1. In-site As in free-standing InSe single layer: HSE06 hybrid DFT (remark: such values missed their lab check) transition level ε(0/−) measured from the VBM 2.31 eV, transition level ε(0/−) measured down from the CBM -0.04 eV, position of the 0/-1 defect transition level relative to E_vac -4.12 eV, transition level ε(−/2−) measured from the VBM 2.69 eV, transition level ε(−/2−) measured down from the CBM -0.42 eV, position of the -1/-2 defect transition level relative to E_vac -3.75 eV
2. interstitial O in amorphous In-Ga-Zn oxide (In:Ga:Zn = 2:1:2), at a site where it rests at charge 0 as a peroxide ion, with O bonded to Ga at 2.12 Å, In at 2.23 Å, and O bonded to Ga at 1.94 Å, Zn at 1.97 Å: r2SCAN meta-GGA (remark: a learned potential made the glass; not checked against measurements, and a related check on crystals missed; one site in one model) transition level ε(0/2−) measured from the VBM 0.69 eV
3. interstitial O in a non-crystalline In-Ga-Zn mixed oxide (In:Ga:Zn = 1:1:2 by moles of metal), at a site where it rests at charge 0 as a peroxide ion, with O bonded to Ga at 2.13 Å, Zn at 2.16 Å, In at 2.22 Å, and O bonded to Ga at 1.91 Å, Zn at 2.10 Å, Zn at 2.11 Å: HSE06 hybrid DFT (remark: a learned potential made the glass; not checked against measurements, and a related check on crystals missed; one site in one model; includes a lasting rearrangement of the glass) transition level ε(0/2−) measured from the VBM 1.51 eV
4. silver atom replacing molybdenum in a free-standing 2H-MoS2 monolayer: r²SCAN+rVV10 + SOC (remark: such values missed their lab check) transition level ε(−/2−) measured from the VBM 2.23 eV, transition level ε(−/2−) measured down from the CBM -0.50 eV, position of the -1/-2 defect transition level relative to E_vac -3.89 eV
5. beta-carborundum, La incorporated on the C sublattice: G₀W₀@r²SCAN + r²SCAN relaxation energies (remark: not converged with the cell's size; less sure for a partly filled d or f shell; an unsure finite-size correction; a charge may not be stable; a doubtful quasiparticle; not checked against measurements) transition level ε(2+/+) measured from the VBM 1.98 eV
6. 1T-HfS2 [P-3m1], Sc on Hf's site: r²SCAN+rVV10 with HSE06 band edges + a hydrogenic model with r²SCAN's band mass (remark: less sure for a partly filled d or f shell; this method missed its lab check) transition level ε(0/−) measured from the VBM 0.03 eV, transition level ε(0/−) measured down from the CBM 1.82 eV
7. As substituting for Sn in free-standing monolayer 1T-SnS2: r²SCAN+rVV10 (remark: the carrier is lower when delocalised; such values missed their lab check) transition level ε(2+/+) measured from the VBM -1.04 eV, transition level ε(2+/+) measured down from the CBM 3.00 eV, position of the +2/+1 defect transition level relative to E_vac -8.16 eV
8. beta-trisilicon tetranitride [P6_3/m], Ta interstitial defect, most stable geometry for each charge state: DD-r²SCAN (remark: not checked against measurements) transition level ε(+/0) measured from the VBM 4.42 eV, pressure coefficient of the energy separation from the VBM up to the (+1/0) level 0 meV/GPa, d[E_C − ε(+1/0)]/dP 14 meV/GPa
9. rutile MgF2 [P42/mnm], O on F's site: HSE06 hybrid DFT (remark: the host's gap may be too narrow; not checked against measurements) transition level ε(0/−) measured from the VBM 5.18 eV, transition level ε(0/−) measured down from the CBM 4.29 eV
10. GeSi3 [P-4m2], F incorporated on the Ge sublattice, ordered alloy: r²SCAN with HSE06 band edges (remark: this method missed its lab check) transition level ε(+/0) measured from the VBM 0.30 eV, transition level ε(+/0) measured down from the CBM 0.62 eV
11. cassiterite (tin(IV) oxide), N incorporated on the O sublattice next to N incorporated on the O sublattice, most stable geometry for each charge state: r2SCAN meta-GGA (remark: its two charges lie on unlike sites or axes; not checked against measurements) transition level ε(2+/0) measured from the VBM 0.99 eV, pressure coefficient of the energy separation from the VBM up to the (+2/0) level 0 meV/GPa, d[E_C − ε(+2/0)]/dP 53 meV/GPa
12. m-hafnium dioxide, Ta interstitial defect, spin magnetic moments of 0 and 1 μB in charge states +1 and 0, respectively: HSE06 hybrid DFT transition level ε(+/0) measured from the VBM 4.63 eV, transition level ε(+/0) measured down from the CBM 1.09 eV
13. single Al interstitial in silicon-rich amorphous SiN:H with 13% H content, average of the lowest-energy sites of the cells: r2SCAN meta-GGA (remark: not checked against measurements; the glass is a bond-switching model; a charge between them is left out, as it didn't stay on the guest; inside a band) transition level ε(3+/+) measured from the VBM -0.36 eV
14. Co_W-V_S defect pair in a free-standing 2H-WS2 monolayer: HSE06 hybrid DFT (remark: such values missed their lab check) transition level ε(−/2−) measured from the VBM 2.62 eV, transition level ε(−/2−) measured down from the CBM -0.26 eV, position of the -1/-2 defect transition level relative to E_vac -3.50 eV
15. Si2CN4 [Aea2], P on N's site, on the 8b site with 1 C neighbours at a mean 1.21 Å: HSE06 hybrid DFT (remark: a charge may not be stable; the host's gap may be too narrow) transition level ε(2+/+) measured from the VBM 1.04 eV, transition level ε(2+/+) measured down from the CBM 4.77 eV, transition level ε(+/0) measured from the VBM 1.19 eV, transition level ε(+/0) measured down from the CBM 4.62 eV
16. A-type lanthanum(III) oxide, C incorporated on the O sublattice, substitutional site 1a, first coordination shell 6 × La and 6 × O, average site-to-neighbour distance 2.94 Å: r²SCAN with HSE06 band edges (remark: r2SCAN misplaces the host's 4f levels; the host's gap may be too narrow) transition level ε(−/2−) measured from the VBM 3.67 eV, transition level ε(−/2−) measured down from the CBM 1.61 eV
17. α-aluminum trifluoride, Mo interstitial defect: HSE06 hybrid DFT (remark: a lower state may be missing; less sure for a partly filled d or f shell; the carriers may be the host's own; a charge may not be stable; the host's gap may be too narrow; this method missed its lab check) transition level ε(4+/3+) measured from the VBM 0.91 eV, transition level ε(4+/3+) measured down from the CBM 9.62 eV
18. cubic aluminum monophosphide, B interstitial defect: G₀W₀@r²SCAN + r²SCAN relaxation energies (remark: a lower state may be missing; not converged with the cell's size; not checked against measurements) transition level ε(+/0) measured from the VBM 1.95 eV
19. t-zirconium oxide, Pt incorporated on the Zr sublattice: DD-RSH-CAM (remark: spin-orbit coupling matters here, and is left out; less sure for a partly filled d or f shell; a charge may not be stable) transition level ε(5+/4+) measured from the VBM 1.43 eV, transition level ε(5+/4+) measured down from the CBM 5.24 eV, transition level ε(4+/3+) measured from the VBM 1.46 eV, transition level ε(4+/3+) measured down from the CBM 5.21 eV
20. single Ti atom adsorbed on a suspended 2H-WSe2 monolayer: HSE06 hybrid DFT (remark: the same atoms are lower as another defect; such values missed their lab check) transition level ε(+/0) measured from the VBM 1.37 eV, transition level ε(+/0) measured down from the CBM 0.71 eV, position of the +1/0 defect transition level relative to E_vac -4.11 eV, transition level ε(0/−) measured from the VBM 2.36 eV, transition level ε(0/−) measured down from the CBM -0.28 eV, position of the 0/-1 defect transition level relative to E_vac -3.12 eV
21. zinc-blende GeSi, P incorporated on the Ge sublattice: HSE06 + a hydrogenic model with r²SCAN's band mass (remark: not converged with the cell's size; this method missed its lab check) transition level ε(+/0) measured from the VBM 1.07 eV, transition level ε(+/0) measured down from the CBM 0.02 eV
22. Pb2ZrTiO6 [R3m], Mo on Pb's site, on the 3a site with 9 O neighbours at a mean 2.77 Å: G₀W₀@r²SCAN + r²SCAN relaxation energies (remark: a lower state may be missing; less sure for a partly filled d or f shell; the host's gap is unsure; not converged with the cell's size; not checked against measurements) transition level ε(4+/3+) measured from the VBM 1.81 eV
23. interstitial Co in porous organosilicate glass (SiCOH) (methyl:Si ratio 2:3), average of the lowest-energy sites of the cells: r2SCAN meta-GGA (remark: not checked against measurements; the glass is a bond-switching model) transition level ε(2+/+) measured from the VBM 1.34 eV, transition level ε(+/0) measured from the VBM 3.69 eV, transition level ε(0/−) measured from the VBM 4.96 eV
24. elemental silicon, substitutional Se: DD-RSH-CAM transition level ε(2+/+) measured from the VBM 0.44 eV, transition level ε(2+/+) measured down from the CBM 0.65 eV, transition level ε(+/0) measured from the VBM 0.79 eV, transition level ε(+/0) measured down from the CBM 0.30 eV; vs measured: Si (Fd-3m): defect level below the conduction band = 0.3 eV (for Se, double donor, D0 to D+, DLTS), defect level below the conduction band = 0.59 eV (for Se, double donor, singly ionized (+/2+), isolated substitutional), defect level below the conduction band = 0.3 eV (for Se, donor, neutral substitutional Se (B-center), DLTS)
25. cubic strontium titanium oxide, Na incorporated on the Ti sublattice: DD-RSH-CAM transition level ε(+/0) measured from the VBM 0.23 eV, transition level ε(+/0) measured down from the CBM 4.04 eV, transition level ε(0/3−) measured from the VBM 1.21 eV, transition level ε(0/3−) measured down from the CBM 3.05 eV
26. indium monoarsenide, Ag interstitial defect: HSE06 + a hydrogenic model with r²SCAN's band mass (remark: a lower state may be missing; spin-orbit coupling matters here, and is left out; less sure for a partly filled d or f shell; this method missed its lab check) transition level ε(+/0) measured from the VBM 0.43 eV, transition level ε(+/0) measured down from the CBM 0.00 eV
27. tetragonal lead titanium oxide [P4mm], Sb incorporated on the Ti sublattice: DD-RSH-CAM (remark: this method missed its lab check) transition level ε(+/−) measured from the VBM 2.61 eV, transition level ε(+/−) measured down from the CBM 1.27 eV
28. adatom of H on the S face on free-standing monolayer MoSSe (Janus 2H): r²SCAN+rVV10 + SOC (remark: such values missed their lab check) transition level ε(+/0) measured from the VBM 1.06 eV, transition level ε(+/0) measured down from the CBM 0.54 eV, position of the +1/0 defect transition level relative to E_vac -4.76 eV, transition level ε(0/−) measured from the VBM 1.75 eV, transition level ε(0/−) measured down from the CBM -0.15 eV, position of the 0/-1 defect transition level relative to E_vac -4.06 eV
29. sapphire (aluminium oxide), Cd incorporated on the Al sublattice, spin magnetic moments of 1 and 0 μB in charge states 0 and -1, respectively: HSE06 hybrid DFT transition level ε(0/−) measured from the VBM 1.30 eV, transition level ε(0/−) measured down from the CBM 6.82 eV
30. ZrSiO4 [I41/amd], interstitial H next to interstitial H, in its lowest form at each charge: r2SCAN meta-GGA (remark: the pair may not be bound; not checked against measurements) transition level ε(2+/0) measured from the VBM 2.94 eV, pressure coefficient of the energy separation from the VBM up to the (+2/0) level -2 meV/GPa, d[E_C − ε(+2/0)]/dP 29 meV/GPa
31. excess Co atom in a SiC:H dielectric with 42% H, average of the lowest-energy sites of the cells: r2SCAN meta-GGA (remark: not checked against measurements; the glass is a bond-switching model) transition level ε(+/0) measured from the VBM 0.74 eV, transition level ε(0/−) measured from the VBM 1.77 eV
32. rhombohedral YOF [R-3m], interstitial Mo: r²SCAN with HSE06 band edges (remark: a lower state may be missing; less sure for a partly filled d or f shell; the host's gap may be too narrow) transition level ε(2+/+) measured from the VBM 4.01 eV, transition level ε(2+/+) measured down from the CBM 2.63 eV, transition level ε(+/0) measured from the VBM 5.44 eV, transition level ε(+/0) measured down from the CBM 1.20 eV